DFT results

| compound | symmetry | case | theory | remark | axial ⁶¹Ni hyperfine coupling b (A∥ = a + 2b) [MHz] |
|---|---|---|---|---|---|
| MgO | Fm-3m | Ni on Mg's site, charge -1, spin 1/2, about D2h symmetry, nucleus: Ni with 6 O at 2.15 to 2.26 Å, part of the defect and with the most spin | HSE06 | transition-metal guests' couplings missed their lab check; the orbital term is left out, and may be large | -93.6 |
| zinc-blende SiGe | F-43m | Ni on Si's site, an ordered alloy, charge +1, spin 1/2, about C3v symmetry, nucleus: Ni with 4 Ge at 2.31 to 2.35 Å, part of the defect and with the most spin | HSE06 | transition-metal guests' couplings missed their lab check; sensitive to the k-mesh; rough, as it's sensitive to the k-mesh; the orbital term is left out, and may be large | -26.6 |